formula & symmetry & system & method & remark & energy of formation [eV] \\
\hline
CuP2 & P2_1/c, no. 14 & neutral vacancy on the P sublattice (5-fold site), P-rich environment, 24 atoms per supercell & r2SCAN meta-GGA & - & 2.32 \\
TiMg2SiO6 & R3, no. 146 & neutral vacancy on the Ti sublattice, 40-atom simulation cell, with respect to the elemental phases & MACE-MPA-0 (machine-learned potential) & - & 14.35 \\
NbTa2C3 & P-3m1, no. 164 & neutral Nb on the Ta site, 24-atom simulation cell, with respect to the elemental phases & DFT (PBEsol) & - & 0.05 \\
Sn4GeSeTe4 & Cm, no. 8 & neutral Se on the Sn site (site 4 of 4), 30-atom simulation cell, with respect to the elemental phases & DFT-LDA & doubtful: it includes the strain energy of another functional's geometry & 1.26 \\
WNbS4 & - & neutral vacancy on the S sublattice (next to 1 Nb and 2 W) in a sheet, 36-atom simulation cell, with respect to the elemental phases & DFT (PBE) & - & 2.72 \\
laitakarite (Bi4Se3) & R-3m, no. 166 & neutral vacancy on the Bi sublattice (next to 3 Bi and 3 Se), Se-rich environment, 28 atoms per supercell & PBEsol+D3(BJ) & doubtful: it includes the strain energy of another functional's geometry & 1.37 \\
GeSi5C5Sn & P3m1, no. 156 & neutral interstitial H atom, 36-atom simulation cell, with respect to the elemental phases & PET-OMAD-S (machine-learned potential) & doubtful: the cells may differ in a second way, such as a distortion that only some of them made, so their differences needn't come from the stated change & -0.12 \\
AlNb2C MAX phase & - & neutral vacancy on the Nb sublattice, 32-atom simulation cell, with respect to the elemental phases & DFT (PBE) & - & 3.97 \\
K4HgP2 & R-3m & neutral P vacancy, 28-atom cell, from the pure elements & PET-OMat-S (machine-learned potential) & - & 1.49 \\
GeHf3O8 & C2 & neutral O vacancy (site 2 of 4), 24-atom cell, from the pure elements & DFT (PBE) & doubtful & 6.20 \\
Zr2Ga & I4/mcm & neutral Ga vacancy, 24-atom cell, Zr-rich & PET-OMat-S (machine-learned potential) & - & 1.04 \\
WC-type NbN & P-6m2, no. 187 & neutral N self-interstitial, Nb-rich environment, 36 atoms per supercell & r²SCAN+rVV10 & doubtful: it includes the strain energy of another functional's geometry & 8.00 \\
spinel Sn3N4 & Fd-3m & neutral Sn vacancy (4-fold site), 28-atom cell, Sn-rich & DFT (PBE) & doubtful: it includes the strain energy of another functional's geometry & 7.90 \\
alpha-WO3 & P4/nmm, no. 129 & neutral vacancy on the W sublattice, O-rich environment, 32 atoms per supercell & r²SCAN+rVV10 & - & 9.34 \\
Zr2HfN3 & P-3m1, no. 164 & neutral vacancy on the N sublattice (site 2 of 4), 36-atom simulation cell, with respect to the elemental phases & r²SCAN+rVV10 & doubtful: it includes the strain energy of another functional's geometry & 3.87 \\
Sn3GeO8 & Cmmm & neutral Ge-on-Sn antisite (site 1 of 2), 48-atom cell, from the pure elements & PBE+D3(BJ) & doubtful: it includes the strain energy of another functional's geometry & -0.13 \\
rock-salt ZrC & - & neutral interstitial O atom, C-rich environment, 32 atoms per supercell & DFT (PBE) & doubtful: it includes the strain energy of another functional's geometry & 1.18 \\
Bi2MnSe4 & P-1, no. 2 & neutral Mn on the Bi site (6-fold site), 28-atom simulation cell, with respect to the elemental phases & DFT (PBE) & not the ground state; doubtful: it includes the strain energy of another functional's geometry & -0.49 \\
hexagonal CdS & - & neutral S self-interstitial, -1.6% biaxial (0001) strain, 36-atom supercell, Cd-rich conditions & DFT (PBE) & - & 2.96 \\
CsP4F13 & I-4, no. 82 & neutral vacancy on the F sublattice (site 3 of 4), 36-atom simulation cell, with respect to the elemental phases & DFT-LDA & doubtful: it includes the strain energy of another functional's geometry & 4.91 \\
CaCl2 & Fm-3m, no. 225 & neutral vacancy on the Cl sublattice, Cl-rich environment, 24 atoms per supercell & r2SCAN meta-GGA & - & 4.67 \\
Sn2SSe & R-3m, no. 166 & neutral vacancy on the S sublattice, 32-atom simulation cell, with respect to the elemental phases & vdW-DF-C09 & doubtful: it includes the strain energy of another functional's geometry & 2.58 \\
AlGa3P4 & P-4m2, no. 115 & neutral interstitial F atom, 32-atom simulation cell, with respect to the elemental phases & SevenNet-l3i5 (machine-learned potential) & - & -2.31 \\
spinel Ga2CdO4 & Fd-3m, no. 227 & neutral vacancy on the Ga sublattice, 28-atom simulation cell, with respect to the elemental phases & SevenNet-0 (machine-learned potential) & - & 8.46 \\
GaAlInN3 & P3m1 & neutral N interstitial, 24-atom cell, from the pure elements & MACE-MPA-0+D3(BJ) (machine-learned potential) & - & 2.55 \\
Zn5S4Se & I-4, no. 82 & neutral vacancy on the S sublattice, 30-atom simulation cell, with respect to the elemental phases & DFT (PBE) & - & 3.52 \\
SnGe3Si3 & Imm2, no. 44 & neutral vacancy on the Sn sublattice (next to 2 Ge and 2 Si), 28-atom simulation cell, with respect to the elemental phases & DFT-LDA & - & 2.74 \\
rock-salt TaC & - & neutral vacancy on the C sublattice, C-rich environment, 32 atoms per supercell & DFT (PBEsol) & - & 0.67 \\
GaIn5P6 & P-4m2, no. 115 & neutral Ga on the In site (site 1 of 3), 24-atom simulation cell, with respect to the elemental phases & DFT-LDA & doubtful: it includes the strain energy of another functional's geometry & -0.21 \\
Sn2Ge5Si & R3m, no. 160 & neutral Ge on the Sn site (next to 1 Ge and 3 Sn), 32-atom simulation cell, with respect to the elemental phases & DFT (PBEsol) & - & -0.26 \\
ZrHf4N5 & R-3m, no. 166 & neutral interstitial C atom, 30-atom simulation cell, with respect to the elemental phases & AM05 & doubtful: it includes the strain energy of another functional's geometry & 4.73 \\
CuBiOTe & P4/nmm & neutral Bi vacancy, 32-atom cell, from the pure elements & PET-MAD-S 1.6 (machine-learned potential) & - & 0.19 \\